We ran DD-PBE0 on HSE06 geometries on a sulfur–carbon defect pair (S(O)–C(Si)) in low quartz (silicon dioxide) (charge +1, spin 1/2, about C1 symmetry, nucleus: O with 2 Si at 1.61 Å, 2.88 Å from the atom with the most spin) and found that its isotropic ¹⁷O hyperfine constant A_iso is -9.69 MHz, its electron–nuclear dipolar coupling constant T for ¹⁷O (A∥ = A_iso + 2T) is -4.50 MHz, its ¹⁷O quadrupole coupling constant is -4.96 MHz and its Voronoi spin population of the atom is 0.026 electrons.

We ran HSE on a silicon–fluorine defect pair (Si(Hf)–F(O)) in o-hafnium dioxide (space group Pca2_1) (charge 0, spin 1/2, on the O site with 3 Hf at a mean 2.10 Å, about C1 symmetry, nucleus: Hf with 7 O at 2.02 to 2.26 Å, 3.39 Å from the atom with the most spin) (remark: this charge is never the stable one; the electron may be partly the host's own; the isotropic part lacks core polarization) and found that its ¹⁷⁷Hf HFC principal value Aii (lowest in magnitude) is 14.2 MHz, its hafnium-177 hyperfine interaction tensor eigenvalue with the middle absolute value is 14.5 MHz and its ¹⁷⁷Hf A-tensor eigenvalue of largest magnitude is 17.4 MHz.

We ran LAK on r²SCAN geometries on an O atom (bonded to 1 Ga and 2 Zn; 2.81 Å from the defect) at interstitial H (charge -1; as H on metal; nearest metals Zn at 1.7 Å, Zn at 1.7 Å, Zn at 2.6 Å, Ga at 2.7 Å and Zn at 2.7 Å) in amorphous Ga-Zn oxide (Ga:Zn = 1:2) (remark: such values missed their lab check; a learned potential made the glass; usually not the lowest form at this charge) and found that its ¹⁷O quadrupole coupling constant (C_Q) is 5.07 MHz.

When copper incorporated on the magnesium sublattice in ordered Mg0.25Zn0.75Se (space group P-43m) (alloy with an ordered atomic arrangement) is calculated with HSE (remark: less sure for a partly filled d or f shell; the host's gap may be too narrow; this method missed its lab check), the ε(0/-) − Ev is 0.87 eV and the Ec − ε(0/-) is 1.76 eV.

When vacancy-assisted potassium migration in AlMo3 (space group Pm-3n) (substitutional on the Mo site, paired with V_Mo) is calculated with r²SCAN (remark: not checked against measurements; activation energies built on it missed their lab check), the migration energy along [010] is 4.83 eV, the upper limit on the migration energy for diffusion in all three dimensions is 5.46 eV and the E_saddle,max (solute hops) − E_min (solute–vacancy pair) is 4.83 eV.

When an extra Ru atom in amorphous SrTiO3 (charge 0, mean over cells' lowest sites) is calculated with PBEsol on r²SCAN geometries (remark: not checked against measurements; a learned potential made the glass), the solution energy with respect to elemental bulk Ru is 2.55 eV and the insertion energy relative to an isolated Ru atom is -5.22 eV.

We ran r²SCAN on an O atom (bonded to 2 Ga and 1 Zn; 3.42 Å from the defect) at an O vacancy (charge 0; the missing O was bonded to 2 Ga and 1 Zn; nearest metals Ga at 1.3 Å, Zn at 1.8 Å, Ga at 2.4 Å, Ga at 2.9 Å and Zn at 3.5 Å) in amorphous oxide of Ga and Zn in the atomic ratio 5:1 (remark: such values missed their lab check; a learned potential made the glass) and found that its ¹⁷O quadrupole coupling constant (C_Q) is 5.38 MHz and its quadrupolar asymmetry parameter ηQ is 0.28.

When the gas-phase dissociation Ti(GeH3)(NMe2)3 → Ti(GeH3)(NMe2)2 + NMe2 is calculated with r²SCAN-D4//ωB97X-D3(BJ) (remark: not checked against measurements), the bond dissociation energy (BDE) at 0 K is 3.56 eV.

We ran r²SCAN on O interstitial near the amorphous Al2O3/amorphous SiO2 interface (0.1 Å from interface 2 in a-SiO2, coordinated by 1 Al and 1 O in the +1 charge state and by 3 Al in the -2 charge state) (remark: one site in one model; not converged with the cell's size; the same calculation in HSE06 missed its lab check) and found that its effective Hubbard correlation energy U of the defect at charge 0 is 1.70 eV.

We ran r²SCAN on zirconium incorporated on the silicon sublattice in TiSi2 (titanium disilicide) (space group Cmcm) (most favorable crystallographically distinct site) and found that its net Bader charge of zirconium is 0.94 e, its Zr magnetic moment is 0 μ_B, its relaxation volume ΔV_rel is 14.5 Å³, its minimum Zr-Si distance is 2.68 Å and its minimum Zr-Ti distance is 2.72 Å.

When Ge on Si's site near the interface of SiO2 on Si0.75Ge0.25(110) strained to Si (d = 2.0 Å from interface 1 into a-SiO2, local coordination 4 × O) is calculated with HISS (remark: one site in one model; shallow levels aren't counted), the lowest-energy charge state over the entire Si0.75Ge0.25 bandgap is 0.00 e.

We ran HSE06 on r²SCAN geometries on an O atom (bonded to 2 Ga; to 2 Ga and 1 Zn without the defect; 2.51 Å from the defect) at an O vacancy (charge +2; the missing O was bonded to 2 Ga and 1 Zn; nearest metals Ga at 1.8 Å, Zn at 1.9 Å, Ga at 2.7 Å, In at 3.1 Å and Zn at 3.1 Å) in amorphous In-Ga-Zn oxide (In:Ga:Zn = 1:3:6) (remark: such values missed their lab check; a learned potential made the glass) and found that its ¹⁷O quadrupole coupling constant (C_Q) is 5.82 MHz.

When a Ga atom (bonded to 6 O; to 5 O without the defect; 2.54 Å from the defect) at interstitial H (charge -1; as a hydroxyl; nearest metals In at 2.5 Å, In at 2.5 Å, Ga at 2.5 Å, Ga at 2.6 Å and In at 2.6 Å) in amorphous oxide of In and Ga in the atomic ratio 1:2 is calculated with r²SCAN (remark: such values missed their lab check; a learned potential made the glass; metals trap two of the electrons, and in HSE06 such forms are almost never as stable as charge +1), the ⁷¹Ga NMR quadrupolar coupling parameter C_Q is -9.7 MHz and the quadrupolar asymmetry parameter ηQ is 0.84.

When an O atom (bonded to 3 Ga; 2.85 Å from the defect) at an O vacancy with one H 3.8 Å away (charge -1; as H on metal; the missing O was bonded to 3 Ga; the metals nearest to the vacant site are Ga at 1.4 Å, In at 2.1 Å, Zn at 2.4 Å, Ga at 3.3 Å and Ga at 3.4 Å) in amorphous multicomponent oxide with In, Ga and Zn cations in a mole ratio of 1:3:2 is calculated with LAK on r²SCAN geometries (remark: such values missed their lab check; a learned potential made the glass; metals trap two of the electrons, and in HSE06 such forms are almost never as stable as charge +1), the ¹⁷O quadrupole coupling constant (C_Q) is 5.19 MHz.

When F⁻ cleavage of Si-C in SiF3-CH2Cl(aq), a cluster model of a low-κ film as made or after plasma (1 M etchant, 3 more waters treated explicitly, associative channel) is calculated with DLPNO-CCSD(T)/CBS//B3LYP-D4 plus ωB97M-V/SMD solvation (remark: this method missed its lab check), the G(first intermediate, adduct) − G(separated reactants) at 25 °C is -24.9 kJ/mol, the ΔG‡(TS2) with respect to the separated reactants for Si–O bond formation at 25 °C is -7.0 kJ/mol, the ΔG(separated reactants → adduct Int2) at 25 °C is -8.2 kJ/mol, the relative Gibbs free energy G_rel of TS3 versus separated reactants, Si-C bond breaking and H transfer, 25 °C is 97.7 kJ/mol and the free energy of the product complex with respect to the isolated reactants at 25 °C is -130.9 kJ/mol.

We ran transition-state theory with Eckart tunneling on ωB97M-V//ωB97X-D3(BJ) on the gas-phase oxidative addition RhH(CO)3 + Si2H6 → RhH(SiH3)2(CO)3 (remark: this method missed its lab check on rates; may be far slower at low pressure) and found that its log10 P_rxn (per collision, T = 100 °C, high-pressure limit) is -7.6, its log10 P_rxn (per collision, T = 200 °C, high-pressure limit) is -7.1, its log10 P_rxn (per collision, T = 300 °C, high-pressure limit) is -6.8 and its log10 P_rxn (per collision, T = 400 °C, high-pressure limit) is -6.5.

We ran r²SCAN with a full core hole on an O atom (neighbours In at 2.03 Å (which has 6 O), In at 2.19 Å (6 O), In at 2.20 Å (6 O), In at 2.35 Å (5 O)) in amorphous multicomponent oxide with In, Ga and Zn cations in a mole ratio of 2:1:3 (non-defective cell, melt-quench realization 2, spectrum broadened by 1 eV, photon energies calibrated using the experimental ZnO peak) (remark: not checked against measurements; a learned potential made the glass) and found that its peak absorption cross section at the oxygen K edge (1st peak out of 3) is 1.17 Mb, its cross section at the 2nd of 3 maxima in the O K-edge NEXAFS is 0.82 Mb and its maximum cross-section of the 3rd of 3 peaks in the O K-edge absorption spectrum is 0.64 Mb.

When the aqueous [WOF2(OH)(H2O)2]/[WF2(OH)2(H2O)2] couple, [WOF2(OH)(H2O)2] + H⁺ + e⁻ ⇌ [WF2(OH)2(H2O)2] is calculated with LC-ωPBE-D3(BJ)/SMD//B3LYP-D4 with no outer waters (remark: the same calculation in ωB97M-V/SMD missed its lab check; the method's mean absolute error on like measurements is 0.44 V), the E°_red (vs. SHE) is -0.66 V.

We ran r²SCAN on an O atom (bonded to 1 In and 3 Zn; 3.66 Å from the defect) at an O vacancy with one H 3.5 Å away (charge -1; as H on metal; the missing O was bonded to 1 In and 3 Zn; the metals nearest to the vacant site are In at 1.6 Å, Zn at 1.9 Å, Zn at 2.6 Å, Zn at 2.6 Å and Zn at 3.0 Å) in amorphous In-Zn oxide (In:Zn = 1:5) (remark: such values missed their lab check; a learned potential made the glass; metals trap two of the electrons, and in HSE06 such forms are almost never as stable as charge +1; includes a lasting rearrangement of the glass) and found that its ¹⁷O quadrupole coupling constant (C_Q) is 3.21 MHz and its quadrupolar asymmetry parameter ηQ is 0.24.

We ran binary-encounter-Bethe (BEB) theory on G0W0 levels//ωB97X-D3(BJ) on gaseous SiMe3Et (name: ethyltrimethylsilane) (remark: not checked against measurements) and found that its electron energy at the ionization cross section maximum is 69 eV.

We ran r²SCAN+rVV10 on a ferroelectric o-phase (Pca21) Hf0.5Zr0.5O2 (111) layer between two grounded Ru (0001) contacts (6 cation planes thick, ordered alloy, hcp Ru strained to fit the film, abrupt single-domain model, polarization counted from cubic fluorite, polarized from bottom to top, with one O vacancy just above cation plane 1 from the bottom (by its place in the cubic fluorite), on a site that is fourfold in the bulk, one per 45 Å², neutral cell) (remark: not checked against measurements; includes a local reversal of the film's polarization) and found that its formation energy of a vacancy with respect to O2 at 0 K, without correction is 5.00 eV.

We ran transition-state theory on rev-vdW-DF2 on r²SCAN+rVV10 geometries on one N2 molecule in vitreous Hf2Si2O5N2 (remark: not checked against measurements; a learned potential made the glass; for the intact gas, which may also react with the glass; uncertain by an order of magnitude or more; a real film may be far more permeable; in some cells the barrier is only a lower bound for its path, or the gas is partly an ion, which semilocal DFT favours) and found that its log10 of the permeability coefficient in mol/(m·s·Pa) at infinite dilution and 25 °C, median over 5 simulation cells is -64.2, its log10 of the permeability coefficient in mol/(m·s·Pa) at infinite dilution and 200 °C, median over 5 simulation cells is -46.3, its log10 of the permeability coefficient in mol/(m·s·Pa) at infinite dilution and 400 °C, median over 5 simulation cells is -37.2 and its log10 of the permeability coefficient in mol/(m·s·Pa) at infinite dilution and 900 °C, median over 5 simulation cells is -27.9.

We ran ωB97M-V/C-PCM//B3LYP-D4 on the aqueous cleavage of the Si-B bond of SiF3-BH3⁻ (a cluster model of boron-doped silicon) by HF (1 M etchant, 3 more waters treated explicitly, associative channel) (remark: this method missed its lab check) and found that its Gibbs free energy of the reactant complex relative to the separated reactants at 25 °C is 35.9 kJ/mol, its G(first intermediate, adduct) − G(separated reactants) at 25 °C is 90.1 kJ/mol, its free energy of the hydrogen-transfer transition state TS2 with respect to the isolated reactants at 25 °C is 124.9 kJ/mol, its ΔG(separated reactants → adduct Int2) at 25 °C is -5.5 kJ/mol, its G(TS3, Si-B breaking) − ΣG(isolated reactants) at 25 °C is 21.3 kJ/mol and its free energy of the product complex with respect to the isolated reactants at 25 °C is -43.0 kJ/mol.

We ran r²SCAN+rVV10 on a C atom (bonded to 3 H and B; one of 3 alike) of intact adsorbed BMe3 on OH/H-terminated Si(100)-(2×1) (one of each per dimer, all OH on the same side of the dimer row) (adsorbed at a surface density of 0.85 × 10¹⁴ per cm²) (remark: the surface is metastable, as it has a lower form) and found that its shortest C–H bond length is 1.09 Å, its maximum C–H bond length is 1.10 Å, its bonded C–B distance is 1.61 Å and its height above the topmost non-hydrogen atom of the adsorbate-free surface is 1.0 Å.